formula & system & theory & remark & result \\
\hline
reaction [Al(H$_{2}$O)$_{6}$]³⁺ + C$_{2}$H$_{6}$O$_{2}$ ⇌ [Al(C$_{2}$H$_{6}$O$_{2}$)(H$_{2}$O)$_{5}$]³⁺ + H$_{2}$O in aqueous solution & ligand, in any protonation state: ethylene glycol & LC-ωPBE-D3(BJ)/SMD//B3LYP-D4 with no outer waters & the same calculation in ωB97M-V/SMD missed its lab check; the method's mean absolute error on like measurements is 8.8 log units & log₁₀ K$_{bind}$ (25 °C) 1.3 \\
anation of [VOCl(H$_{2}$O)$_{4}$]⁺ by Cl⁻ to yield [VOCl$_{2}$(H$_{2}$O)$_{3}$] and H$_{2}$O in aqueous medium & - & LC-ωPBE-D3(BJ)/SMD//B3LYP-D4 with no outer waters & the same calculation in ωB97M-V/SMD missed its lab check; the method's mean absolute error on like measurements is 8.8 log units & log₁₀ K$_{bind}$ (25 °C) 8.3 \\
conversion of aqueous [Pb(H$_{2}$O)$_{6}$]²⁺ to [Pb(C$_{2}$H$_{4}$NO$_{2}$)(H$_{2}$O)$_{3}$]⁺ with uptake of one C$_{2}$H$_{4}$NO$_{2}$⁻ and loss of 3 H$_{2}$O & ligand, in any protonation state: glycinate & r2SCAN-D4/SMD//B3LYP-D4 with 12 explicit outer waters & the same calculation in ωB97M-V/SMD missed its lab check; the method's mean absolute error on like measurements is 1.9 log units & log₁₀ K$_{bind}$ (25 °C) 4.9 \\
reaction [GaF$_{5}$(H$_{2}$O)]²⁻ + F⁻ ⇌ [GaF$_{6}$]³⁻ + H$_{2}$O in aqueous solution & - & ωB97M-V/SMD//B3LYP-D4 with 12 explicit outer waters & this method missed its lab check; the method's mean absolute error on like measurements is 1.8 log units & log₁₀ K$_{bind}$ (25 °C) 0.2; ΔG°_rxn(25 °C) -1.2 kJ mol⁻¹ \\
aqueous equilibrium [Ga(H2O)6]³⁺ + C2H4O7P2⁴⁻ ⇌ [Ga(C2H5O7P2)(OH)(H2O)2]⁻ + 3 H2O & ligand, in any protonation state: 1-hydroxyethane-1,1-diphosphonate & ωB97M-V/C-PCM//B3LYP-D4 with no outer waters & the same calculation in ωB97M-V/SMD missed its lab check & log₁₀ K$_{bind}$ (25 °C) 82.5 \\
aqueous-phase ligand exchange [Ga(CH$_{3}$N$_{5}$)(OH)(H$_{2}$O)$_{4}$]²⁺ + CH$_{2}$N$_{5}$⁻ → [Ga(CH$_{3}$N$_{5}$)$_{2}$(OH)$_{2}$(H$_{2}$O)$_{2}$]⁺ + H$_{2}$O & ligand, in any protonation state: 5-aminotetrazolate & LC-ωPBE-D3(BJ)/SMD//B3LYP-D4 with no outer waters & the same calculation in ωB97M-V/SMD missed its lab check; the method's mean absolute error on like measurements is 8.8 log units & log₁₀ K$_{bind}$ (25 °C) 10.7 \\
formation of [TiCl$_{5}$(H$_{2}$O)]⁻ from [TiCl$_{4}$(H$_{2}$O)$_{2}$] and Cl⁻ in water with release of H$_{2}$O & - & LC-ωPBE-D3(BJ)/SMD//B3LYP-D4 with no outer waters & the same calculation in ωB97M-V/SMD missed its lab check; the method's mean absolute error on like measurements is 8.8 log units & log₁₀ K$_{bind}$ (25 °C) 6.1 \\
the aqueous equilibrium [Cd(H2O)7]²⁺ + H2PO4⁻ ⇌ [Cd(H2PO4)(H2O)5]⁺ + 2 H2O & ligand, in any protonation state: phosphate & r2SCAN-D4/SMD//B3LYP-D4 with no outer waters & the same calculation in ωB97M-V/SMD missed its lab check; the method's mean absolute error on like measurements is 8.8 log units & log₁₀ K$_{bind}$ (25 °C) 5.2 \\
aqueous ligand substitution [GeF$_{5}$(H$_{2}$O)]⁻ + F⁻ → [GeF$_{6}$]²⁻ + H$_{2}$O & - & PBE0-D3(BJ)/SMD//B3LYP-D4 with 12 explicit outer waters & the same calculation in ωB97M-V/SMD missed its lab check; the method's mean absolute error on like measurements is 2.2 log units & log₁₀ K$_{bind}$ (25 °C) 1.6 \\
aqueous complexation reaction [Pb(NH$_{3}$)$_{4}$(H$_{2}$O)]2+ + NH$_{3}$ = [Pb(NH$_{3}$)$_{5}$]2+ + H$_{2}$O & - & ωB97M-V/SMD//B3LYP-D4 with 12 explicit outer waters plus a DLPNO-CCSD(T) correction found without them & the same calculation in ωB97M-V/SMD missed its lab check; the method's mean absolute error on like measurements is 2.3 log units & log₁₀ K$_{bind}$ (25 °C) 1.2 \\
aqueous-phase ligand exchange [Cr(HO$_{2}$)(H$_{2}$O)$_{5}$]²⁺ + HO$_{2}$⁻ → [Cr(HO$_{2}$)$_{2}$(H$_{2}$O)$_{4}$]⁺ + H$_{2}$O & ligand, in any protonation state: peroxide & ωB97M-V/SMD//B3LYP-D4 with no outer waters & this method missed its lab check; the method's mean absolute error on like measurements is 8.1 log units & log₁₀ K$_{bind}$ (25 °C) 18.5; ΔG°_rxn(25 °C) -105.7 kJ mol⁻¹ \\
aqueous-phase ligand exchange [Cu(H$_{2}$O)$_{6}$]²⁺ + CHO$_{2}$⁻ → [Cu(CHO$_{2}$)(H$_{2}$O)$_{5}$]⁺ + H$_{2}$O & ligand, in any protonation state: formate & r2SCAN-D4/SMD//B3LYP-D4 with no outer waters & the same calculation in ωB97M-V/SMD missed its lab check; the method's mean absolute error on like measurements is 8.8 log units & log₁₀ K$_{bind}$ (25 °C) 10.4 \\
reaction [Pb(H$_{2}$O)$_{6}$]²⁺ + C$_{3}$H$_{4}$N$_{2}$ ⇌ [Pb(C$_{3}$H$_{4}$N$_{2}$)(H$_{2}$O)$_{3}$]²⁺ + 3 H$_{2}$O in aqueous solution & ligand, in any protonation state: imidazole & ωB97M-V/SMD//B3LYP-D4 with 12 explicit outer waters & this method missed its lab check; the method's mean absolute error on like measurements is 1.8 log units & log₁₀ K$_{bind}$ (25 °C) 3.4; ΔG°_rxn(25 °C) -19.7 kJ mol⁻¹ \\
aqueous-phase ligand exchange [Pt(H$_{2}$O)$_{4}$]²⁺ + NO$_{3}$⁻ → [Pt(NO$_{3}$)(H$_{2}$O)$_{3}$]⁺ + H$_{2}$O & ligand, in any protonation state: nitrate & ωB97M-V/SMD//B3LYP-D4 with no outer waters & this method missed its lab check; the method's mean absolute error on like measurements is 8.1 log units & log₁₀ K$_{bind}$ (25 °C) 4.4; ΔG°_rxn(25 °C) -25.1 kJ mol⁻¹ \\
reaction [LaF$_{3}$(H$_{2}$O)$_{5}$] + F⁻ ⇌ [LaF$_{4}$(H$_{2}$O)$_{3}$]⁻ + 2 H$_{2}$O in aqueous solution & - & r2SCAN-D4/SMD//B3LYP-D4 with no outer waters & the same calculation in ωB97M-V/SMD missed its lab check; the method's mean absolute error on like measurements is 8.8 log units & log₁₀ K$_{bind}$ (25 °C) 12.2 \\
reaction [Sr(H$_{2}$O)$_{9}$]²⁺ + Cl⁻ ⇌ [SrCl(H$_{2}$O)$_{7}$]⁺ + 2 H$_{2}$O in aqueous solution & - & r2SCAN-D4/SMD//B3LYP-D4 with no outer waters & the same calculation in ωB97M-V/SMD missed its lab check; the method's mean absolute error on like measurements is 8.8 log units & log₁₀ K$_{bind}$ (25 °C) 4.5 \\
aqueous equilibrium [VF6]⁻ + F⁻ ⇌ [VF7]²⁻ & - & DLPNO-CCSD(T)/CBS//B3LYP-D4 plus ωB97M-V/SMD solvation with no outer waters & the same calculation in ωB97M-V/SMD missed its lab check; the method's mean absolute error on like measurements is 9.5 log units & log₁₀ K$_{bind}$ (25 °C) -6.8 \\
aqueous binding of C$_{4}$H$_{5}$NO$_{4}$²⁻ to [Co(H$_{2}$O)$_{6}$]²⁺ yielding [Co(C$_{4}$H$_{5}$NO$_{4}$)(H$_{2}$O)$_{3}$] + 3 H$_{2}$O & ligand, in any protonation state: iminodiacetate & ωB97M-V/SMD//B3LYP-D4 with 12 explicit outer waters & this method missed its lab check; the method's mean absolute error on like measurements is 1.8 log units; a structure keeps a stray imaginary mode & log₁₀ K$_{bind}$ (25 °C) 13.3; ΔG°_rxn(25 °C) -75.9 kJ mol⁻¹ \\
aqueous complexation reaction [Ru(NH$_{3}$)$_{2}$(H$_{2}$O)$_{4}$]2+ + NH$_{3}$ = [Ru(NH$_{3}$)$_{3}$(H$_{2}$O)$_{3}$]2+ + H$_{2}$O & - & ωB97M-V/C-PCM//B3LYP-D4 with no outer waters & the same calculation in ωB97M-V/SMD missed its lab check & log₁₀ K$_{bind}$ (25 °C) 8.4 \\
reaction [Zn(C$_{6}$H$_{4}$O$_{2}$)(H$_{2}$O)$_{4}$] + C$_{6}$H$_{4}$O$_{2}$²⁻ ⇌ [Zn(C$_{6}$H$_{4}$O$_{2}$)$_{2}$(H$_{2}$O)]²⁻ + 3 H$_{2}$O in aqueous solution & ligand, in any protonation state: catecholate & r2SCAN-D4/SMD//B3LYP-D4 with 12 explicit outer waters & the same calculation in ωB97M-V/SMD missed its lab check; the method's mean absolute error on like measurements is 1.9 log units & log₁₀ K$_{bind}$ (25 °C) 8.7 \\
Ag(H$_{2}$O)$_{5}$+ + C$_{3}$H$_{3}$N$_{2}$- = Ag(C$_{3}$H$_{4}$N$_{2}$)(OH) + 4 H$_{2}$O (in aqueous solution) & ligand, in any protonation state: pyrazole & r2SCAN-D4/SMD//B3LYP-D4 with no outer waters & the same calculation in ωB97M-V/SMD missed its lab check; the method's mean absolute error on like measurements is 8.8 log units; a structure keeps a stray imaginary mode & log₁₀ K$_{bind}$ (25 °C) 16.9 \\
aqueous-phase complex formation equilibrium [Ga(H$_{2}$O)$_{6}$]³⁺ + C$_{3}$H$_{3}$N$_{2}$⁻ ⇄ [Ga(C$_{3}$H$_{4}$N$_{2}$)(OH)(H$_{2}$O)$_{4}$]²⁺ + H$_{2}$O & ligand, in any protonation state: pyrazole & DLPNO-CCSD(T)/CBS//B3LYP-D4 plus ωB97M-V/SMD solvation with no outer waters & the same calculation in ωB97M-V/SMD missed its lab check; the method's mean absolute error on like measurements is 9.5 log units & log₁₀ K$_{bind}$ (25 °C) 26.7 \\
the aqueous equilibrium [Ni(H2O)6]²⁺ + C6H8N3O2⁻ ⇌ [Ni(C6H8N3O2)(H2O)3]⁺ + 3 H2O & ligand, in any protonation state: L-histidinate & r2SCAN-D4/SMD//B3LYP-D4 with 12 explicit outer waters & the same calculation in ωB97M-V/SMD missed its lab check; the method's mean absolute error on like measurements is 1.9 log units & log₁₀ K$_{bind}$ (25 °C) 14.3 \\
aqueous complexation reaction [Pt(H$_{2}$O)$_{4}$]2+ + C$_{6}$H$_{5}$N$_{3}$ = [Pt(C$_{6}$H$_{5}$N$_{3}$)(H$_{2}$O)$_{3}$]2+ + H$_{2}$O & ligand, in any protonation state: benzotriazole & PBE0-D3(BJ)/SMD//B3LYP-D4 with 12 explicit outer waters & the same calculation in ωB97M-V/SMD missed its lab check; the method's mean absolute error on like measurements is 2.2 log units & log₁₀ K$_{bind}$ (25 °C) 11.5 \\
anation of [TiCl$_{3}$(H$_{2}$O)$_{3}$]⁺ by Cl⁻ to yield [TiCl$_{4}$(H$_{2}$O)$_{2}$] and H$_{2}$O in aqueous medium & - & ωB97M-V/SMD//B3LYP-D4 with 12 explicit outer waters & this method missed its lab check; the method's mean absolute error on like measurements is 1.8 log units & log₁₀ K$_{bind}$ (25 °C) -1.5; ΔG°_rxn(25 °C) 8.6 kJ mol⁻¹ \\
conversion of aqueous [Pt(H$_{2}$O)$_{4}$]²⁺ to [Pt(C$_{2}$H$_{4}$NO$_{2}$)(H$_{2}$O)$_{2}$]⁺ with uptake of one C$_{2}$H$_{4}$NO$_{2}$⁻ and loss of 2 H$_{2}$O & ligand, in any protonation state: glycinate & r2SCAN-D4/SMD//B3LYP-D4 with 12 explicit outer waters & the same calculation in ωB97M-V/SMD missed its lab check; the method's mean absolute error on like measurements is 1.9 log units & log₁₀ K$_{bind}$ (25 °C) 16.7 \\
[Au(H$_{2}$O)$_{4}$]^3+ + C$_{3}$H$_{2}$O$_{4}$^2- = [Au(C$_{3}$H$_{3}$O$_{4}$)(OH)(H$_{2}$O)$_{2}$]^+ + H$_{2}$O (aqueous) & ligand, in any protonation state: malonate & r2SCAN-D4/SMD//B3LYP-D4 with 12 explicit outer waters & the same calculation in ωB97M-V/SMD missed its lab check; the method's mean absolute error on like measurements is 1.9 log units & log₁₀ K$_{bind}$ (25 °C) 13.9 \\
aqueous complexation reaction [VO(H$_{2}$O)$_{5}$]2+ + NH$_{3}$ = [VO(NH$_{3}$)(H$_{2}$O)$_{4}$]2+ + H$_{2}$O & - & r2SCAN-D4/SMD//B3LYP-D4 with 12 explicit outer waters & the same calculation in ωB97M-V/SMD missed its lab check; the method's mean absolute error on like measurements is 1.9 log units; a structure keeps a stray imaginary mode & log₁₀ K$_{bind}$ (25 °C) 5.2 \\
[Au(H$_{2}$O)$_{4}$]^3+ + SO$_{4}$^2- = [Au(HSO$_{4}$)(OH)(H$_{2}$O)$_{2}$]^+ + H$_{2}$O (aqueous) & ligand, in any protonation state: sulfate & ωB97M-V/SMD//B3LYP-D4 with no outer waters & this method missed its lab check; the method's mean absolute error on like measurements is 8.1 log units & log₁₀ K$_{bind}$ (25 °C) 28.9; ΔG°_rxn(25 °C) -165.2 kJ mol⁻¹ \\
Au(H$_{2}$O)$_{2}$+ + C$_{3}$H$_{4}$N$_{2}$ = Au(C$_{3}$H$_{4}$N$_{2}$)(H$_{2}$O)+ + H$_{2}$O (aqueous) & ligand, in any protonation state: imidazole & ωB97M-V/C-PCM//B3LYP-D4 with no outer waters & the same calculation in ωB97M-V/SMD missed its lab check & log₁₀ K$_{bind}$ (25 °C) 15.6 \\
ligand exchange in water (C$_{2}$H$_{8}$N$_{2}$ + [Ga(H$_{2}$O)$_{6}$]³⁺ ⇌ [Ga(C$_{2}$H$_{8}$N$_{2}$)(H$_{2}$O)$_{4}$]³⁺ + 2 H$_{2}$O) & ligand, in any protonation state: ethylenediamine & PBE0-D3(BJ)/SMD//B3LYP-D4 with no outer waters & the same calculation in ωB97M-V/SMD missed its lab check; the method's mean absolute error on like measurements is 8.8 log units & log₁₀ K$_{bind}$ (25 °C) 19.4 \\
aqueous equilibrium [Cd(H2O)7]²⁺ + C2H4O7P2⁴⁻ ⇌ [Cd(C2H4O7P2)(H2O)4]²⁻ + 3 H2O & ligand, in any protonation state: 1-hydroxyethane-1,1-diphosphonate & ωB97M-V/SMD//B3LYP-D4 with no outer waters & this method missed its lab check; the method's mean absolute error on like measurements is 8.1 log units & log₁₀ K$_{bind}$ (25 °C) 26.4; ΔG°_rxn(25 °C) -150.5 kJ mol⁻¹ \\